Simulation summary

According to DFT-r2SCAN, Ho5Zr3Ir2Al2 intermetallic [F-43m, no. 216] has a shear modulus of elasticity of 35 GPa and a Young's modulus of 93 GPa. According to r²SCAN+U+rVV10, Li2Co3O6 (lithium cobalt oxide) [P-3m1, no. 164] has a mean atomic volume of 8 Å^3/atom.